According to HISS, an interfacial N dangling bond backed by two Si and one Ga, with F added, in Si3N4 on the polar faces of Al0.25Ga0.75N (1.1 Å into amorphous Si3N4 from interface 1 (metal-polar Al0.25Ga0.75N(0001)/Si3N4)) (remark: one site in one model; a lower structure may be missing; the passivant doesn't stay bonded at the defect; the defect moves or rebonds away from this site; a nearby site is lower; a lower state of another sort isn't counted; the same calculation in HSE06 missed its lab check) has a thermodynamic charge-state transition energy (0/-1) from the valence band top of Al0.25Ga0.75N of 1.58 eV.

At the TASK level, V_Al near the Al2O3/Al0.25Ga0.75N(0001) interface (3.4 Å into Al0.25Ga0.75N from interface 1, Ga-face Al0.25Ga0.75N (0001) / Al2O3, 4-fold N coordination) (remark: one site in one model; one charge is only metastable; the defect moves or rebonds away from this site; a broken-symmetry spin state; the same calculation in HSE06 missed its lab check) shows a thermodynamic charge-state transition energy (+2/+1) from the valence band top of Al0.25Ga0.75N of -0.18 eV.

According to r2SCAN meta-GGA, a vacant Al site near the interface of SiO2 on both polar faces of Al0.25Ga0.75N (depth 3.9 Å in Al0.25Ga0.75N, interface 2 = N-polar (000-1) Al0.25Ga0.75N meeting SiO2, 4 N nearest neighbours) (remark: one site in one model; not converged with the cell's size; the same calculation in HSE06 missed its lab check) has a thermodynamic charge-state transition energy (0/-2) from the valence band top of Al0.25Ga0.75N of 1.20 eV.